Calculated properties

At the LDA level, the (010) surface of InAl₃As₃Sb (Cm) (thickness t = 4.2 Å) shows an E_vac − E_CBM of 3.80 eV.

According to HSE06, the (001) surface of TiSiO4 (P21/c) (9.5 Å film) has an E_vac − E_CBM of 3.68 eV.

According to SOGGA, the (010) surface of YGe₂NbO₆ (Amm2) (thickness t = 6.2 Å) has an E_vac − E_CBM of 3.37 eV.

According to HISS+SOC, the (001) surface of trirutile-type MgBi₂O₆ (thickness t = 19.6 Å) has an E_vac − E_CBM of 6.15 eV.